{"formula": "hydroxylated (-111) surface of monoclinic HfO2 with 2.3 terminal and 2.3 bridging OH groups per nm²", "case": "surface Hf atom (bonded to 6 O, and to F of the adsorbate; 1.9 Å below the adsorbate-free surface's top heavy atom; one of 2 alike) beside intact adsorbed octafluorocyclobutane, coverage 0.76 per nm²", "xc": "HSE06 ΔSCF on r2SCAN+rVV10 geometries", "remark": "its lab check passed, but had no case like this; its calibration, in a metal, may not carry over; less sure for a transition metal in a compound", "binding energy Eb of the hafnium 4f7/2 level with respect to the vacuum level of the surface without adsorbates (calibrated to one measured line) [eV]": 21.53}